Computed values

With r²SCAN+rVV10, we obtain for BCl3 adsorbed on bare Ti-terminated TiN(111) (associative (non-dissociative) adsorption at 1.08 nm⁻²) (remark: the slab's magnetism is unchecked; the slab's magnetism is probably much exaggerated; at best metastable, as a reacted form is lower in r2SCAN+rVV10) a shortest bond length between an B atom of the adsorbate and an Ti atom of the surface of 2.50 Å, a shortest bond length between an Cl atom of the adsorbate and an Ti atom of the surface of 2.49 Å and a largest Δd(B-Cl) on adsorption of 0.149 Å.
With RPBE, we obtain for adsorbed B2H6 on the clean (001) surface of C54-TiSi2 (associative (non-dissociative) adsorption at 0.64 nm⁻²) (remark: the thin slab distorts; the surface is metastable, as it has a lower form; at best metastable, as a reacted form is lower in r2SCAN+rVV10) a shortest bond length between an B atom of the adsorbate and an Ti atom of the surface of 2.46 Å.